2H delafossite CuGaO2, uniaxial strain ∥ [0001]: +2% | PBEsol | energy relative to the unstrained cell 5.498 meV/atom | uniaxial stress, positive in tension 8.424 GPa
SrSb4O6Br2 (I4/mmm), +1.5% biaxial strain in the (001) plane, other dimensions held | r²SCAN+D3(BJ) | energy relative to the unstrained cell 5.496 meV/atom | mean in-plane stress, positive in tension 3.193 GPa
tetragonal ordered Mg0.5Zn0.5O (I-42d), +1.5% (001) biaxial strain | MACE-MPA-0 (machine-learned potential) | energy relative to the unstrained cell 1.853 meV/atom | mean in-plane stress, positive in tension 1.587 GPa
Pt3S2Te2Se2, sheet, -1% biaxial strain in its plane | PET-OMAD-S+D3(BJ) (machine-learned potential) | energy relative to the unstrained cell 1.671 meV/atom | mean in-plane stress, positive in tension -0.701 N/m
TiCu2Al (Fm-3m), +1.2% biaxial strain in the (111) plane | EAM (force field) | energy relative to the unstrained cell 1.901 meV/atom | mean in-plane stress, positive in tension 1.699 GPa
cubic BeHg3S4 (P-43m), +1.2% (001) biaxial strain | PET-OMat-S (machine-learned potential) | energy relative to the unstrained cell 1.277 meV/atom | mean in-plane stress, positive in tension 0.720 GPa
tetragonal Pd5CuCd4 (P4/mmm), uniaxial strain ∥ [110]: +4.5% | PET-OMAD-S (machine-learned potential) | energy relative to the unstrained cell 8.327 meV/atom | uniaxial stress, positive in tension 3.320 GPa
Bi2Sb2STe5 (R3m), +2% uniaxial strain along [11-20], other dimensions held | PET-OMat-S+D3(BJ) (machine-learned potential) | energy relative to the unstrained cell 2.426 meV/atom | uniaxial stress, positive in tension 1.222 GPa
NiAs-type NbS (P63/mmc), -1.5% uniaxial strain along [1-100] | PET-MAD-S 1.6 (machine-learned potential) | energy relative to the unstrained cell 1.667 meV/atom | uniaxial stress, positive in tension -2.231 GPa
trigonal Ge6SSe3Te2 (P3m1), +2% (0001) biaxial strain | r²SCAN | energy relative to the unstrained cell 5.537 meV/atom | mean in-plane stress, positive in tension 1.812 GPa
InSe, 2D sheet, uniaxial strain of +1.6% parallel to the shortest primitive vector, no Poisson relaxation | PBEsol | energy relative to the unstrained cell 1.285 meV/atom | uniaxial stress, positive in tension 0.834 N/m
In4AlAsSb4 (R3m), -1% biaxial strain in the (0001) plane | PBEsol | energy relative to the unstrained cell 2.003 meV/atom | mean in-plane stress, positive in tension -0.997 GPa
Al2PAs (R3m), -1.6% biaxial strain in the (10-10) plane | r²SCAN | energy relative to the unstrained cell 6.158 meV/atom | mean in-plane stress, positive in tension -2.854 GPa
orthorhombic W4Ru2CoCu (Amm2), uniaxial strain ∥ [001]: +2% | MACE-MPA-0 (machine-learned potential) | energy relative to the unstrained cell 4.382 meV/atom | uniaxial stress, positive in tension 4.867 GPa
trigonal ZrSnPtS6 (P3m1), -0.5% (0001) biaxial strain | PET-MAD-S 1.6+D3(BJ) (machine-learned potential) | energy relative to the unstrained cell 0.592 meV/atom | mean in-plane stress, positive in tension -0.902 GPa
α-Ti, applied [0001]–[11-20] shear of +2.25% | MEAM (force field) | energy relative to the unstrained cell 1.108 meV/atom | shear stress 0.895 GPa
rhombohedral ZrTi2MoN4 (R3m), -1.5% (0001) biaxial strain | r²SCAN | energy relative to the unstrained cell 6.729 meV/atom | mean in-plane stress, positive in tension -6.698 GPa
monoclinic C2H4O2SSe (Pc), uniaxial strain ∥ [010]: -1% | r²SCAN+D3(BJ) | energy relative to the unstrained cell 0.079 meV/atom | uniaxial stress, positive in tension -0.229 GPa
tetragonal ordered Ga0.6Al0.4As (I-4m2), (001) biaxial strain, ε∥ = +2%, ε⊥ = 0 | PET-MAD-S 1.6 (machine-learned potential) | energy relative to the unstrained cell 8.191 meV/atom | mean in-plane stress, positive in tension 2.766 GPa
rhombohedral Ga7P4Sb3 (R3m), -0.75% (11-20) biaxial strain | PBEsol | energy relative to the unstrained cell 1.341 meV/atom | mean in-plane stress, positive in tension -1.096 GPa
Mg5Zn (Amm2), +2% biaxial strain in the (100) plane | PET-OMAD-S (machine-learned potential) | energy relative to the unstrained cell 3.773 meV/atom | mean in-plane stress, positive in tension 1.404 GPa
monoclinic La4N2O3 (C2/m), +0.8% (001) biaxial strain | SevenNet-l3i5 (machine-learned potential) | energy relative to the unstrained cell 1.038 meV/atom | mean in-plane stress, positive in tension 1.072 GPa
RhCo4Ga5 (P4/mmm), -1% uniaxial strain along [001] | r²SCAN (remark: doubtful) | energy relative to the unstrained cell 0.278 meV/atom | uniaxial stress, positive in tension -0.766 GPa
orthorhombic In6TaVO8 (Pmm2), -1.6% (001) biaxial strain | r²SCAN | energy relative to the unstrained cell 2.199 meV/atom | mean in-plane stress, positive in tension -1.107 GPa
Co3Ni (R-3m), -1.5% biaxial strain in the (0001) plane | MACE-MPA-0 (machine-learned potential) | energy relative to the unstrained cell 7.259 meV/atom | mean in-plane stress, positive in tension -7.409 GPa
epsilon1-Cu3Ge, uniaxial strain ∥ [010]: +2.4% | MACE-MPA-0 (machine-learned potential) | energy relative to the unstrained cell 2.172 meV/atom | uniaxial stress, positive in tension 2.126 GPa
tetragonal CaAgTeF (P4/nmm), uniaxial strain ∥ [001]: -0.5% | PET-MAD-S 1.6 (machine-learned potential) | energy relative to the unstrained cell 0.072 meV/atom | uniaxial stress, positive in tension -0.225 GPa
orthorhombic TaW3Mo4Ru4Pt4 (Immm), -4.5% (001) biaxial strain | PET-OMat-S (machine-learned potential) | energy relative to the unstrained cell 100.1 meV/atom | mean in-plane stress, positive in tension -25.10 GPa
MnS2 (P63mc), -3.6% biaxial strain in the (0001) plane | rev-vdW-DF2 (remark: doubtful) | energy relative to the unstrained cell 10.80 meV/atom
Ti2Fe3Al (P4/mmm), +3% uniaxial strain along [001], other dimensions held | PET-OMat-S (machine-learned potential) | energy relative to the unstrained cell 10.92 meV/atom | uniaxial stress, positive in tension 8.932 GPa
monoclinic ordered Cd0.75Hg0.25Se (Pm), (100) biaxial strain, ε∥ = -3.6%, ε⊥ = 0 | Stillinger-Weber (force field) | energy relative to the unstrained cell 30.49 meV/atom | mean in-plane stress, positive in tension -5.210 GPa
triclinic C6H16B2Cl4N2 (P-1), +3% (001) biaxial strain | rVV10 | energy relative to the unstrained cell 1.358 meV/atom | mean in-plane stress, positive in tension 0.671 GPa